compound	space group	system	theory	calculated band gap [eV]
Mo2SeTe3	Cm	sheet, 3 layers	HSE06	1.02
Mn2Zn2Sn2AgCuSe8	C2, No. 5	-	HSE06	0.00